Computed values

Crystal	Case	Method	Remark	Fermi-contact term A_iso for O-17, atom of highest spin density, q = +2 [MHz]
missing O atom with Cl added, near the boundary of amorphous Al2O3 on amorphous InGaZnO4	6.4 Å from interface 1 on the amorphous InGaZnO4 side	hybrid DFT (HSE06)	one site in one model; this method missed its lab check	-67.7